Calculated properties

a collision-limit estimate on ωB97M(2)//PBE0-D3(BJ) gives the gas-phase reaction In(vinyl)Cl2 → InCl2 + vinyl (remark: not checked against measurements) a log10 of the upper-bound first-order rate constant (s⁻¹) in the high-pressure limit at 200 °C of -13.9, a log10 of the upper-bound first-order rate constant (s⁻¹) in the high-pressure limit at 300 °C of -8.2 and a log10 of the upper-bound first-order rate constant (s⁻¹) in the high-pressure limit at 400 °C of -4.1.

a collision-limit estimate on CCSD(T)//PBE0-D3(BJ) gives the gas-phase reaction RuCpCl(CO)2 → RuCl(CO)2 + Cp (remark: not checked against measurements) a log10 of the upper-bound first-order rate constant (s⁻¹) in the high-pressure limit at 200 °C of -18.8, a log10 of the upper-bound first-order rate constant (s⁻¹) in the high-pressure limit at 300 °C of -11.9 and a log10 of the upper-bound first-order rate constant (s⁻¹) in the high-pressure limit at 400 °C of -7.0.

a collision-limit estimate on CCSD(T)//PBE0-D3(BJ) gives the gas-phase reaction Cu(nacnac)(PF3) → Cu(nacnac) + PF3 (nacnac: N,N'-dimethyl-2,4-pentanediiminato) (remark: not checked against measurements) a log10 of the upper-bound first-order rate constant (s⁻¹) in the high-pressure limit at 200 °C of 5.3, a log10 of the upper-bound first-order rate constant (s⁻¹) in the high-pressure limit at 300 °C of 7.5 and a log10 of the upper-bound first-order rate constant (s⁻¹) in the high-pressure limit at 400 °C of 9.1.

a collision-limit estimate on r²SCAN-D4//PBE0-D3(BJ) gives the gas-phase reaction GeH3(hmds) → GeH3 + hmds (hmds: bis(trimethylsilyl)amido) (remark: not checked against measurements) a log10 of the upper-bound first-order rate constant (s⁻¹) in the high-pressure limit at 200 °C of -17.8, a log10 of the upper-bound first-order rate constant (s⁻¹) in the high-pressure limit at 300 °C of -11.3 and a log10 of the upper-bound first-order rate constant (s⁻¹) in the high-pressure limit at 400 °C of -6.8.

a collision-limit estimate on r²SCAN-D4//PBE0-D3(BJ) gives the gas-phase reaction PCl3 → PCl2 + Cl (remark: not checked against measurements) a log10 of the upper-bound first-order rate constant (s⁻¹) in the high-pressure limit at 200 °C of -17.7, a log10 of the upper-bound first-order rate constant (s⁻¹) in the high-pressure limit at 300 °C of -11.6 and a log10 of the upper-bound first-order rate constant (s⁻¹) in the high-pressure limit at 400 °C of -7.4.

a collision-limit estimate on CCSD(T)//PBE0-D3(BJ) gives the gas-phase reaction RhCp(vtms)(CO) → RhCp(vtms) + CO (vtms: vinyltrimethylsilane) (remark: not checked against measurements) a log10 of the upper-bound first-order rate constant (s⁻¹) in the high-pressure limit at 200 °C of -0.2, a log10 of the upper-bound first-order rate constant (s⁻¹) in the high-pressure limit at 300 °C of 2.9 and a log10 of the upper-bound first-order rate constant (s⁻¹) in the high-pressure limit at 400 °C of 5.1.

a collision-limit estimate on ωB97M-V//PBE0-D3(BJ) predicts that the gas-phase reaction [Hf(NCO)4]2 → 2 Hf(NCO)4 (remark: not checked against measurements) has a log10 of the upper-bound first-order rate constant (s⁻¹) in the high-pressure limit at 200 °C of 7.3, a log10 of the upper-bound first-order rate constant (s⁻¹) in the high-pressure limit at 300 °C of 9.2 and a log10 of the upper-bound first-order rate constant (s⁻¹) in the high-pressure limit at 400 °C of 10.6.

a collision-limit estimate on CCSD(T)//PBE0-D3(BJ) predicts that the gas-phase reaction SiCl3(OMe) → SiCl3 + OMe (remark: not checked against measurements) has a log10 of the upper-bound first-order rate constant (s⁻¹) in the high-pressure limit at 200 °C of -35.9, a log10 of the upper-bound first-order rate constant (s⁻¹) in the high-pressure limit at 300 °C of -26.3 and a log10 of the upper-bound first-order rate constant (s⁻¹) in the high-pressure limit at 400 °C of -19.6.